Computed values

formula; space group; method; remark; result
Fe6P2H; Fm-3m; r2SCAN meta-GGA; -; bulk modulus B 155 GPa
junction between Al0.8125Ga0.1875As0.3125P0.6875 and ZnMgSe (Zn content 87.5%), strained to GaAs0.6875P0.3125 (110); -; HSE06 with spin–orbit coupling; -; "valence band offset of Al0.8125Ga0.1875As0.3125P0.6875 with respect to Zn0.875Mg0.125Se 0.381 eV; computed band gap of Al0.8125Ga0.1875As0.3125P0.6875 2.05 eV; computed band gap of Zn0.875Mg0.125Se 2.43 eV"
ZnS (001) with a PdIn overlayer; -; r2SCAN meta-GGA; -; interface energy E_int 0.817 J m-2
tetragonal SnO2 (110)/hexagonal CdS (10-10) stack; -; r2SCAN+rVV10 with HSE06 band edges; -; "valence band offset of SnO2 with respect to CdS -1.53 eV; conduction band offset of SnO2 with respect to CdS -0.867 eV"
hexagonal K3Sb (0001) on a cubic LiI (100) substrate; -; r2SCAN+rVV10; -; "interface separation energy 0.162 J m-2; shortest interatomic distance across the interface 3.51 Å; potential step due to the interface dipole -0.0149 eV"
Cmcm TiSi2(010) on Pmc21 AlGaN2(010) [wurtzite (10-10)]; -; r2SCAN+rVV10 with HSE06 band edges; this method failed a lab check: a barrier's change between two metals on one substrate; "E_c − E_F at the interface 1.30 eV; E_F − E_v at the interface 3.09 eV"
rhombohedral ZnGeO3 (0001) on a monoclinic In2Ge2O7 (010) substrate; -; r2SCAN+rVV10; -; "interface separation energy 1.52 J m-2; shortest interatomic distance across the interface 1.91 Å; potential step due to the interface dipole -0.671 eV"
β-Al0.25In0.5Ga1.25O3/β-Al0.75In0.25GaO3 on β-Al0.25In0.25Ga1.5O3(−201); -; a dielectric-dependent hybrid with spin–orbit coupling; this method failed a lab check: barrier for holes; valence band offset of β-Al0.25In0.5Ga1.25O3 with respect to β-Al0.75In0.25GaO3 0.263 eV
cubic CdS (110) on an orthorhombic Ca2SnO4 (010) substrate; -; r2SCAN+rVV10; -; "interface separation energy 1.44 J m-2; shortest interatomic distance across the interface 2.22 Å; potential step due to the interface dipole 2.29 eV"
R-3c Ga2O3(01-12) on P4/ncc Sr3SiO5(110); -; r2SCAN+rVV10 with HSE06 band edges; -; "valence band offset of Ga2O3 with respect to Sr3SiO5 -1.18 eV; conduction band offset of Ga2O3 with respect to Sr3SiO5 -2.15 eV"
TiO2 (110) [P42/mnm] on a tetragonal CdGeAs2 (101) substrate; -; r2SCAN+rVV10; -; "interface separation energy 0.449 J m-2; shortest interatomic distance across the interface 2.33 Å; potential step due to the interface dipole 0.390 eV"
Ca2Hf3O8; C2/m; r2SCAN meta-GGA; -; "mass density 6.75 g/cm^3; energy relative to the most stable decomposition products 62 meV per atom; atomization energy per atom 7.16 eV per atom"